Simulation summary

According to ωB97M-V/SMD//B3LYP-D4, the cleavage of the Ge–H bond in the germanium cluster model Ge(GeH3)2(OH)–H by HF in aqueous solution (3 extra explicit H2O, [etchant] = 1 M, direct route, no adduct) (remark: this method missed its lab check; the change with temperature is unreliable; ωB97M-V's barriers for Ge and SiGe are far above those from measured etch rates) has a Gibbs energy barrier at 80 °C (largest rise from the reactants or any minimum reached first) of 136.2 kJ/mol and a log10 of the Eyring rate per bond in s⁻¹ (80 °C, 1 mol/L of etchant) of -7.3.

At the ωB97M-V/SMD//B3LYP-D4 level, acid hydrolysis of the Si–N bond in the silicon nitride cluster model Si(NH2)2(OH)-NHSiH3 by H3O⁺ in aqueous solution (no further explicit waters, etchant at 1 mol/L, associative path) (remark: this method missed its lab check; the change with temperature is unreliable; probably overstates the barrier, as another protonated group would leave first; with so few waters the separated reactants lie too high, so the etchant seems too reactive; ωB97M-V's Si-N barriers are far below those from measured etch rates) shows a Gibbs energy barrier at 80 °C (largest rise from the reactants or any minimum reached first) of 124.6 kJ/mol, a log10 of the Eyring rate per bond in s⁻¹ (80 °C, 1 mol/L of etchant) of -5.6, a Gibbs energy barrier at 160 °C (largest rise from the reactants or any minimum reached first) of 125.5 kJ/mol and a log10 of the Eyring rate per bond in s⁻¹ (160 °C, 1 mol/L of etchant) of -2.2.